Calculated properties

At the r2SCAN meta-GGA level, triclinic ordered Hf0.5Ti0.5Ta4Mo (P-1, no. 2) shows a volume of 17.8 Å³ per atom.

At the DFT (PBEsol) level, tetragonal GeSi5 (I-4m2, no. 119) (pressure: 1 GPa) shows a volume of 20.2 Å³ per atom.

According to PET-OMAD-S (machine-learned potential), NbSi3C3Sn (Pm) has a volume of 13.9 Å³ per atom.

According to DFT (PBEsol), tetragonal sodium vanadium oxide (Na3VO4) (I-42m, no. 121) has a volume of 14.8 Å³ per atom.